Simulation summary

According to vdW-DF3-opt1, InBi(101) surface [P4/nmm] (13.8-Å-thick slab) has a calculated band gap E_g of 0.0 eV.
According to r2SCAN, ZnO(001) surface [Pbca] (8.4-Å-thick slab) has a conduction band minimum below the vacuum level of 4.5 eV. Experimentally, ZnO (P63mc) has an electron affinity of 4.3 eV (quoted as conduction band energy).
At the HSE06 level, neutral C at an interstitial site in BaPdP [P2_13] (24-atom supercell, referenced to the pure elements) (remark: doubtful: it includes the strain energy of another functional's geometry) shows a defect formation enthalpy ΔH_f of 2.8 eV.
According to HSE06, a neutral Ga-site vacancy in In3Ga2As3Sb2 [I-4m2] (30-atom supercell, referenced to the pure elements) (remark: doubtful: it includes the strain energy of another functional's geometry) has a defect formation enthalpy ΔH_f of 3.3 eV.
At the HSE06 level, a neutral B-site vacancy (site 1 of 3) in Al2B5N7 [Cm] (42-atom supercell, referenced to the pure elements) (remark: doubtful: it includes the strain energy of another functional's geometry) shows a defect formation enthalpy ΔH_f of 7.7 eV.
At the HSE06 level, Li substituting for Ge (site 5 of 8) in Ge8S3Se4Te [Cm] (1 in 24) (remark: doubtful: it relaxed to a cell whose proportions differ from the given one's by over 8%) shows a calculated width of the largest electronic gap close to E_F of 0.384 eV and a calculated HOMO-LUMO gap of 0.000 eV.
According to r2SCAN, RhIn4(001) surface [P4/mmm] (17.9-Å-thick slab) has a work function Φ of 3.9 eV.
At the HSE06 level, Mg2ZnCdSSe3 [Cm] shows a calculated band gap E_g of 2.6 eV.